Calculated properties

## alpha-Al$_{2}$O$_{3}$, Al vacancy ($\mathrm{V_{Al}}$), charge -2, spin 1/2, about C1 symmetry, nucleus: O with 3 Al at 1.77 to 1.84 Å, 2.7 Å from the atom with the most spin
DD-PBE0 on HSE06 geometries results
isotropic ¹⁷O hyperfine constant A$_{iso}$: -4.79 MHz
¹⁷O anisotropic hfi parameter (A∥ − a)/2: -3.95 MHz
¹⁷O quadrupole coupling constant: 3.98 MHz
N↑ − N↓ in the atom's Voronoi cell: 0.020 electrons

## Si(100)-(2×1):H with one H per dimer atom, methoxo(methyl)bis(methylcyclopentadienyl)hafnium adsorbed, supercell area of 1.18 nm²
rev-vdW-DF2//r2SCAN+rVV10 results
remark: not checked against measurements
molecular adsorption energy (negative if bound): -0.65 eV

## initially bare Si0.5Ge0.5(100), with buckled dimers (p(2×2)), after adsorbing 3.3 F per nm², removal of one surface atom as SiF(g), cell area 1.23 nm²
HSE06//r2SCAN+rVV10 results
remark: not checked against measurements; an upper bound; one random arrangement of the alloy
ΔE$_{removal}$ at the most favorable site found, with any ligands drawn from the surface: 4.60 eV

## phosphorus at the (10-13)[1-210] symmetric tilt grain boundary in hcp ruthenium, Γ = 1/0.67 atoms/nm²
DFT (r2SCAN) results
remark: only its sign was checked against measurements; the host has moments that may be an artifact
Rice-Wang strengthening energy per solute atom (positive = strengthening, negative = embrittling), solute left at its as-cleaved site: -1.61 eV
ΔW$_{sep}$ (solute at its as-cleaved surface site): -0.39 J/m^2

## neutral complex [Al(C$_{6}$H$_{6}$NO$_{6}$)(H$_{2}$O)$_{2}$] in water, octahedral, singlet, ligand bound by 1 amine N and 3 carboxyl O; ligand, in any protonation state: nitrilotriacetate
ωB97M-V/SMD//B3LYP-D4 with 12 explicit outer waters results
total IAO charge on the outer water molecules: 0.12 e

## gas-phase DEA pathway from ZrCl(NH$_{2}$) to the fragment anion NH$_{2}$⁻ and its neutral counterpart ZrCl
CCSD(T)//ωB97X-D3(BJ) results
remark: not checked against measurements; a ground state's spin is unsure
thermochemical threshold at 0 K: 3.86 eV

## interstitial O$_{2}$ molecule in amorphous In-Ga-Zn oxide (In:Ga:Zn = 1:3:6), E$_{F}$ = E$_{CBM}$, with respect to O$_{2}$(g), site bordering a void, geometry at charge 0: spin-triplet O$_{2}$, both O atoms without metal bonds
HSE06 (relaxed in HSE06) results
remark: a learned potential made the glass; not checked against measurements, and a related check on crystals missed; without dispersion; one site in one model; includes a lasting rearrangement of the glass
formation energy of the defect in the -1 charge state: 0.07 eV
formation energy of the defect in the -2 charge state: -0.65 eV

## H-covered Ir(111) at a coverage of 15.7 H atoms/nm², starting from the clean surface, reaction H(g) → H(surface), cell area 0.76 nm²
RPBE//r2SCAN+rVV10 results
remark: r2SCAN+rVV10 missed its lab check
integral reaction energy at this coverage, averaged from zero coverage: -2.49 eV

## formation of dissolved [Mg(HPO$_{4}$)(H$_{2}$O)$_{5}$] from [Mg(H$_{2}$O)$_{6}$]²⁺ and HPO$_{4}$²⁻ in water with release of H$_{2}$O, ligand, in any protonation state: phosphate
r2SCAN-D4/SMD//B3LYP-D4 with 12 explicit outer waters results
remark: the same calculation in ωB97M-V/SMD missed its lab check; the method's mean absolute error on like measurements is 1.9 log units
base-10 logarithm of the binding constant K at 25 °C: 3.6

## water attack on cluster-modeled SiGe (Si(GeH$_{3}$)(OH)$_{2}$-GeH$_{3}$) with Si-Ge bond rupture in aqueous solution, microsolvated by 3 additional waters, in pure water, associative channel
DLPNO-CCSD(T)/CBS//B3LYP-D4 plus ωB97M-V/SMD solvation results
remark: this method missed its lab check; in ωB97M-V/SMD it lies below a neighboring minimum, so is no barrier from that side
Gibbs free energy of the first transition state (Si-O bond formation and H transfer) relative to the separated reactants at 25 °C: 77.1 kJ/mol
Gibbs free energy change at 25 °C from the isolated reactants to the third transition state (transfer of hydrogen): 55.2 kJ/mol

## gaseous Ru(OAc)2⁺, quartet, cation of: bis(acetato)ruthenium
r2SCAN-D4//ωB97X-D3(BJ) results
E$_{elec}$(S = 1/2) − E$_{elec}$(S = 3/2): 0.33 eV

## wurtzite BeO, O vacancy ($\mathrm{V_{O}}$), q = -2
DFT (r2SCAN) results
remark: such values missed their lab check
initial-state chemical shift of the O 1s binding energy with respect to the defect-free host, averaged over 2 atoms located 2.9 Å from the center of the defect: -2.45 eV
defect-induced change in the 1s binding energy of one oxygen atom 4.6 Å from the center of the defect (initial-state model, relative to the perfect crystal): -2.42 eV

## ZrN (Fm-3m, No. 225), Ni atom occupying a Zr lattice site ($\mathrm{Ni_{Zr}}$), chemical potentials bounded by the elemental phases or spontaneous vacancy formation, competing compounds not considered
PBEsol on r2SCAN geometries results
remark: not checked against measurements
dissolution energy of Ni from bulk Ni (Zr-rich): 3.65 eV
dissolution energy of Ni from bulk Ni (N-rich): 0.68 eV

## a-InGaZnO (In:Ga:Zn = 2:3:1), O atom (bonded to 2 In, 1 Ga and 1 Zn at 1.97 to 2.22 Å), melt-quench model no. 2, without defects
HSE06 on r2SCAN geometries results
remark: such values missed their lab check; a learned potential made the glass
C_Q (e²qQ/h) of ¹⁷O: -1.70 MHz

## MoP$_{2}$ (Cmc2$_{1}$, No. 36)
r2SCAN+rVV10//rev-vdW-DF2 results
remark: not checked against measurements
heat of formation at 298 K from solid molybdenum and black phosphorus, with harmonic phonons: -0.578 eV atom⁻¹

## H transfer from adsorbed N$_{2}$H$_{4}$ to adsorbed acac, giving Hacac* + NH$_{2}$NH*, on Cu(111), Hacac: acetylacetone (enol), acac: acetylacetonate
r2SCAN+rVV10//rev-vdW-DF2 results
remark: the same calculation in rev-vdW-DF2 missed its lab check; a lower minimum lies just before the saddle
activation energy relative to the separately adsorbed reactants: 0.55 eV

## Al$_{3}$Sc(111) slab with one Rh atom substituted at the Sc site 2.6 Å below its Al/Sc-terminated surface
RPBE on rescaled rev-vdW-DF2 geometries results
remark: the same calculation in rev-vdW-DF2 missed its lab check on pure metals
ΔE$_{sub}$ (Rh from Rh(s), Sc to Sc(s)): 0.24 eV
E$_{segr}$ from a like site at 4.9 Å depth to this site (negative if exothermic): -0.56 eV

## Mo(110) with a terrace Cl density of 5.4 per nm², etch step *MoO2 + *Cl → MoO2Cl(g) (the Mo is an adatom, and takes Cl from the terrace), cell area 1.12 nm²
rev-vdW-DF2//r2SCAN+rVV10 results
remark: not checked against measurements; the open-shell product is less sure
product desorption energy from the most stable adsorption geometry found: 4.91 eV

## the gas-phase dissociative electron attachment e⁻ + LaCl3(SMe2) → LaCl3⁻ + Me2S
B2GP-PLYP-D3(BJ)//ωB97X-D3(BJ) results
remark: not checked against measurements
thermochemical threshold at 0 K: -0.23 eV

## amorphous HfSiO4, one H2O molecule, at one cell's bottleneck, in a ring of 7 Si and 7 O atoms, centred 2.25 Å from the nearest atom of the undisturbed glass, closest contact H to O 2.01 Å
transition-state theory on r2SCAN+rVV10 results
remark: not checked against measurements; a learned potential made the glass; for the intact gas, which may also react with the glass; one of the path's saddles is unconfirmed, so the barrier may be too low; a lower path may be missing; uncertain by an order of magnitude or more; a real film may be far more permeable
decadic logarithm of the gas permeability coefficient in mol·m⁻¹·s⁻¹·Pa⁻¹ for that cell at infinite dilution and 200 °C: -16.1
decadic logarithm of the gas permeability coefficient in mol·m⁻¹·s⁻¹·Pa⁻¹ for that cell at infinite dilution and 400 °C: -15.9
decadic logarithm of the gas permeability coefficient in mol·m⁻¹·s⁻¹·Pa⁻¹ for that cell at infinite dilution and 900 °C: -15.5

## reaction Al(CH3)(Cp)* → Al(Cp)* + CH3* on Al-terminated γ-TiAl(110)
rev-vdW-DF2 results
remark: this method puts whole depositions too far uphill
reaction energy relative to isolated adsorbed species, without coadsorbate interactions: 0.03 eV

## gas-phase ion-pair formation e⁻ + Zr(MeCp) → Zr⁺ + MeCp⁻ + e⁻
PBE0-D3(BJ)//ωB97X-D3(BJ) results
remark: not checked against measurements; a ground state's spin is unsure; an atom's spin-orbit lowering may be too small
thermochemical threshold at 0 K: 9.13 eV

## B-doped Σ9 (221)[1-10] symmetric tilt grain boundary of fcc Rh, Γ = 1/0.87 atoms/nm²
DFT (PBEsol) results
remark: the same calculation in r2SCAN missed its lab check
ΔE$_{seg}$ for the lowest-energy segregation site, bulk Rh interstitial reference (negative = attractive): -1.26 eV

## the reaction SiClF* → SiF* + Cl* on Ni/Si-terminated NiSi(010) (axes b < a < c)
r2SCAN+rVV10//rev-vdW-DF2 results
remark: not checked against measurements
reaction energy relative to isolated adsorbed species, without coadsorbate interactions: -0.27 eV